According to r²SCAN, As₃Cd₂CsMg₂ (Pmmm) has a V/N of 27.5 Å³ per atom.
At the LDA level, Cu2Te (Cmcm) shows a N(E) within ~0.2 eV of EF of 0.423 states/eV per atom.
According to GGA-PBEsol, Co2NiAl2 (R3m) has a V/N of 11.4 Å³ per atom.
At the LDA level, Mo₂Se₂Te₄V (P3m1) shows a maximum site-projected spin moment of 0.791 μ_B.